Simulation summary

According to rigid-ion Morse (force field), tetragonal ordered Mg0.5Zn0.5O [P-4m2] (+1% biaxial strain in the (001) plane) has a wavenumber of the lowest-lying optical phonon at the Brillouin zone centre (negative if imaginary) of 205.1 cm-1.
According to r2SCANh, hexagonal MnNBr [P-6m2] (at 4 GPa) (remark: not the ground state) has a maximum atom-resolved spin moment of 4.462 μ_B.
According to PBEsol, MgAl2ZrO6 [P4/mmm] has a bulk modulus K of 210 GPa.
According to PBEsol, tetragonal PbNiPd [P4/nmm] (on the lattice of PdNiGe) has a ρλ along the c-axis of 27.51 10⁻¹⁶ Ω m².